Simulation summary

Al2ZnTe4 (I-42m)
functional: DFT (r2SCAN)
E_f: -0.57 eV/atom

TlSrHfTaO6 (R3)
functional: DFT (r2SCAN)
E_f: -3.04 eV/atom

KBF2(OH)2 (Fdd2)
functional: r²SCAN+rVV10
E_f: -2.26 eV/atom

GaSbO3 (R-3)
functional: r²SCAN+rVV10
volume per atom: 14.7 A^3/atom

Al5AgS8 (F-43m)
functional: hybrid DFT (HSE06)
theoretical bandgap energy: 2.40 eV

Cs2TiVCl6 (P-3m1)
functional: r²SCAN+rVV10
remark: the magnetic order is undecided
net spin moment: 0.00 μB/atom

HgTl2F6 (Cmmm)
functional: DFT (r2SCAN)
theoretical density: 6.85 g/cm³
cohesive energy Ec: 2.93 eV/atom

KNi2Te2 (I4/mmm), no spin
functional: r²SCAN+rVV10
E_f: -0.44 eV/atom